According to optB88-vdW//rev-vdW-DF2, the reaction Ru(cod)(CO)3* → Ru(cyclo[CCH2CH2CHCHCH2CH2CH])(CO)3* + H* on Ru(0001) precovered with 7.5 O per nm² (1.59 nm² cell, cod: 1,5-cyclooctadiene) (remark: the same calculation in rev-vdW-DF2 missed its lab check on clean surfaces' barriers; a ligand is bound by another atom than usual) has an activation barrier from the adsorbed reactant of 0.83 eV.